clean (111) facet of Cu, HfCl4 adsorbed on a full inhibitor layer of methanesulfonic acid (bound by MeSO3H → CH3SO3* + ½ H2; 5.4 per nm²), at a gas pressure of 10 Pa, in a 1.48 nm² simulation cell / transition-state theory on rev-vdW-DF2//r2SCAN+rVV10 (remark: not checked against measurements; the reference layer relaxed to a lower form; with estimated vibrations) / common logarithm of the fraction of sites occupied by the intact molecule at equilibrium at 250 °C, disregarding reactions: -4.6
amorphous HfO2 with 6.7 OH per nm², HfCl4 adsorbed on a full inhibitor layer of FC6H4NH2 (bound by FC6H4NH2 + OH* → C6H5NF* + H2O; 3.3 per nm²), 1.19 nm² cell, gas at 10 Pa / transition-state theory on HSE06-D3(BJ)//r2SCAN+rVV10 (remark: not checked against measurements; it binds more strongly between the inhibitors; one patch of a glass that a learned potential made; rates may be too high at low temperature; with estimated vibrations) / common logarithm of the fraction of sites occupied by the intact molecule at equilibrium at 250 °C, disregarding reactions: -7.3
clean (110) facet of W, tetrakis(dimethylamido)molybdenum adsorbed on a full inhibitor layer of butanethiol (bound by BuSH → C4H9S* + ½ H2; 6.1 per nm²), less one molecule per cell,, at a gas pressure of 10 Pa, in a 1.48 nm² simulation cell / transition-state theory on rev-vdW-DF2//r2SCAN+rVV10 (remark: not checked against measurements; the reference layer relaxed to a lower form; with estimated vibrations) / common logarithm of the fraction of sites occupied by the intact molecule at equilibrium at 250 °C, disregarding reactions: -10.7
amorphous WO3 with 4.1 OH per nm² (a model of tungsten's native oxide), carrying the product of O-H* + Ru(dmpd)2 → O-Ru(dmpd)* + Hdmpd, H2 adsorbed, at a gas pressure of 10 Pa, in a 1.46 nm² simulation cell / transition-state theory on optB88-vdW//r2SCAN+rVV10 (remark: not checked against measurements; one patch of a glass that a learned potential made; the precursor's own reaction is doubtful) / common logarithm of the fraction of sites occupied by the intact molecule at equilibrium at 250 °C, disregarding reactions: -7.5